Calculated properties

MgGaSnS4 (Imma) was studied in r²SCAN, where its absorption cross section per unit volume of a small sphere in water from 400 to 700 nm equals 4.8 μm²/μm³ and its absorption cross section per unit volume of a small sphere in water from 700 to 1350 nm equals 9.4 μm²/μm³. Within r²SCAN, ScHf3 (Imm2) is found to have an absorption cross section per unit volume of a small sphere in water from 400 to 700 nm of 12 μm²/μm³ and an absorption cross section per unit volume of a small sphere in water from 700 to 1350 nm of 5.6 μm²/μm³. Ca3Pt4In7 (C2/m) was studied in r²SCAN, where its absorption cross section per unit volume of a small sphere in water from 400 to 700 nm equals 23 μm²/μm³ and its absorption cross section per unit volume of a small sphere in water from 700 to 1350 nm equals 3.9 μm²/μm³. Within r2SCAN+rVV10, Cu2ScSb2O4Se2 (I4/mmm) is found to have an absorption cross section per unit volume of a small sphere in water from 400 to 700 nm of 7.9 μm²/μm³ and an absorption cross section per unit volume of a small sphere in water from 700 to 1350 nm of 9.4 μm²/μm³. Mg4RhPtSn2 (P-6m2) was studied in r²SCAN, where its absorption cross section per unit volume of a small sphere in water from 400 to 700 nm equals 16 μm²/μm³ and its absorption cross section per unit volume of a small sphere in water from 700 to 1350 nm equals 5.8 μm²/μm³. Within r²SCAN, ScCu5In7 (Imm2) is found to have an absorption cross section per unit volume of a small sphere in water from 400 to 700 nm of 8.8 μm²/μm³ and an absorption cross section per unit volume of a small sphere in water from 700 to 1350 nm of 3.0 μm²/μm³. Within r²SCAN, HfCoNiSn (F-43m) is found to have an absorption cross section per unit volume of a small sphere in water from 400 to 700 nm of 12 μm²/μm³ and an absorption cross section per unit volume of a small sphere in water from 700 to 1350 nm of 5.9 μm²/μm³. Within r²SCAN, LaIr2Sn2 (I4/mmm) is found to have an absorption cross section per unit volume of a small sphere in water from 400 to 700 nm of 16 μm²/μm³ and an absorption cross section per unit volume of a small sphere in water from 700 to 1350 nm of 9.2 μm²/μm³. La5YAu6 (Immm) was studied in r²SCAN, where its absorption cross section per unit volume of a small sphere in water from 400 to 700 nm equals 33 μm²/μm³ and its absorption cross section per unit volume of a small sphere in water from 700 to 1350 nm equals 6.9 μm²/μm³. Within r²SCAN, Mn2CoAl (F-43m) is found to have an absorption cross section per unit volume of a small sphere in water from 400 to 700 nm of 9.5 μm²/μm³ and an absorption cross section per unit volume of a small sphere in water from 700 to 1350 nm of 2.7 μm²/μm³. Within r²SCAN, CaRhAs (P213) is found to have an absorption cross section per unit volume of a small sphere in water from 400 to 700 nm of 20 μm²/μm³ and an absorption cross section per unit volume of a small sphere in water from 700 to 1350 nm of 6.8 μm²/μm³. VFe2Co (P4/mmm) was studied in r²SCAN, where its absorption cross section per unit volume of a small sphere in water from 400 to 700 nm equals 8.8 μm²/μm³ and its absorption cross section per unit volume of a small sphere in water from 700 to 1350 nm equals 5.3 μm²/μm³.